| formula | system | functional | remark | result |
|---|---|---|---|---|
| amorphous phase of In-Ga-Zn-O with 10:1:1 cation stoichiometry | O atom (bonded to 3 In at 2.07 to 2.15 Å), quenched structure 5, no defects | HSE06 on r2SCAN geometries | such values missed their lab check; a learned potential made the glass | quadrupole coupling C_Q of ¹⁷O 5.35 MHz |
| Si(100)-(2×1), with one OH and one H on each dimer, and every OH on the same side of the row | In atom (bonded to 3 Cl, and to O of the surface) of intact adsorbed InCl3, coverage 0.85 per nm² | r2SCAN ΔSCF on r2SCAN+rVV10 geometries | not checked against measurements; the surface is metastable, as it has a lower form | initial-state part of the In 3d5/2 shift (relative to In bonded to 3 Cl in gaseous InCl3) -1.35 eV |
| amorphous In-Ga-Zn oxide (In:Ga:Zn = 1:4:1) | Ga atom (bonded to 4 O; 2.60 Å from the defect) at interstitial H (charge +1; as a hydroxyl; nearest metals Ga at 2.3 Å, In at 2.5 Å, In at 2.5 Å, Ga at 2.6 Å and Ga at 2.8 Å) | r2SCAN meta-GGA | such values missed their lab check; a learned potential made the glass | quadrupole coupling C_Q of ⁷¹Ga -8.5 MHz; field-gradient asymmetry η 0.56 |
| α-Al₂O₃ | complex of an O-site vacancy and an O-site vacancy, M_tot = 0 μ_B at q = +2, M_tot = 1 μ_B at q = +1 | DD-r2SCAN | such values missed their lab check | emission width at 0 K (electron capture at charge +2) 0.69 eV; emission width at 0 K (hole capture at charge +1) 0.69 eV |